DFT results

| formula | space group | functional | result |
|---|---|---|---|
| intermetallic V4MoMn | #123 | r²SCAN | nearest neighbours (V–Mn) 2.56 Å; nearest neighbours (V–V) 2.60 Å; nearest neighbours (V–Mo) 2.61 Å |
| KLiPuO3 (potassium lithium plutonium oxide) | #11 | r2SCAN+U | other spins edge below the valence band top 1.68 eV; other spins edge above the conduction band bottom 1.21 eV |
| RbCdInCl6 (rubidium cadmium indium chloride) | #149 | r2SCAN+rVV10 | mean electron mass 0.70 m_e |
| intermetallic Y3MgAl | #63 | r²SCAN | mean Bader charge (Y) 0.95 e; mean Bader charge (Mg) -0.07 e; mean Bader charge (Al) -2.62 e |
| LiLaSe2 | R-3m | r2SCAN+rVV10 | volume 25.7 Å³/atom |
| CdCoIO6 | #149 | r2SCAN shifted to the HSE06 gap | onset of direct absorption at 1 per μm 3.98 eV; calculated onset above band gap 0.72 eV; onset of direct absorption at 10 per μm 4.29 eV; direct absorption at 589 nm 0.00 per μm; efficiency of an ideal solar cell 0.5 μm thick by direct absorption 0.2 % |
| ThWB4 (thorium tungsten boride) | #65 | r²SCAN | mean Bader charge (Th) 1.86 e; mean Bader charge (W) 0.72 e; mean Bader charge (B) -0.64 e |
| SrRuO3 | I4/mcm | r²SCAN | states at the Fermi level per eV per atom of its element (Sr 4d) 0.022; states at the Fermi level per eV per atom of its element (Ru 4d) 0.74; states at the Fermi level per eV per atom of its element (O 2p) 0.11 |
| La2Ru3Ir | R-3m | r²SCAN | volume 18.9 Å³/atom |
| AgSnSeF | #129 | r²SCAN | nearest neighbours (Sn–F) 2.50 Å; nearest neighbours (Ag–Se) 2.79 Å |
| Cs2ThU3O12 (cesium thorium uranium oxide) | #166 | HSE06 | calculated band gap 3.83 eV |
| intermetallic Fe4Ni3Pt | #51 | r²SCAN | electrons per atom (filled shells, Fe 3d) 6.7; band centre from the Fermi level (filled shells, Fe 3d) -3.01 eV; electrons per atom (filled shells, Ni 3d) 8.8; band centre from the Fermi level (filled shells, Ni 3d) -2.20 eV; electrons per atom (filled shells, Pt 5d) 9.0; band centre from the Fermi level (filled shells, Pt 5d) -4.16 eV |
| intermetallic MgZn2Ga | #63 | r²SCAN | energy of formation -0.09 eV/atom |
| NaAlCr2O8 | C2/m | r2SCAN with spin–orbit coupling | valence spin splitting 0.00 meV; valence spin splitting coefficient α 0.00 eV Å; conduction spin splitting 0.00 meV; conduction spin splitting coefficient α 0.00 eV Å |
| FeP4O12 | #4 | r2SCAN+U | calculated band gap 0.69 eV |
| Ca2IrPd3As4 (calcium iridium palladium arsenide) | #115 | r²SCAN | nearest neighbours (Pd–As) 2.42 Å; nearest neighbours (Ir–As) 2.52 Å; nearest neighbours (Ca–Pd) 3.26 Å |